compound & space group & functional & result \\
\hline
Na₃In₂GaO₆ & C2/m & SevenNet-l3i5 (machine-learned potential) & V/N 12.5 Å³ per atom \\
Nb₄Rh₄Bi₃Sb & P4̄3m & optB88-vdW & density of states within about 0.4 eV of the Fermi energy 1.262 states/eV per atom; highest spin magnetic moment among all atomic sites 0.000 μB \\